1. amorphous HfO2 with 6.7 OH per nm², carrying the product of O-H* + Ru(PhEt)(Et-chd) → O-Ru(PhEt)(Et-chd·H)*, reaction Ru(PhEt)(Et-chd·H)* + H2 → Ru(Et-chd·H)(H2)* + PhEt (with further changes of bonds), 1.19 nm² cell, gas at 10 Pa: transition-state theory on HSE06-D3(BJ)//r2SCAN+rVV10 (remark: not checked against measurements; a lower path may exist; one patch of a glass that a learned potential made; other bonds change too; the precursor's own reaction is doubtful; the saddle covers only part of the step; with estimated vibrations) log10 of the net turnover frequency in s⁻¹ at 150 °C, neglecting competing reactions -11.0, log10 of the net turnover frequency in s⁻¹ at 250 °C, neglecting competing reactions -8.3, log10 of the net turnover frequency in s⁻¹ at 350 °C, neglecting competing reactions -6.5, log10 of the net turnover frequency in s⁻¹ at 450 °C, neglecting competing reactions -5.2